Computed values

SbAlPAs [#8] by DFT (r2SCAN) -> formation energy -0.13 eV/atom
Zn₂GeSiAs₄ [#121] by LAK (remark: doubtful: it includes the strain energy of another functional's geometry) -> formation energy -0.22 eV/atom
Zn₂GePbAs₄ [#121] by DFT (PBEsol) -> formation energy -0.05 eV/atom
Au₂CuIn₄ [#166] by hybrid DFT (HSE06) -> formation energy -0.18 eV/atom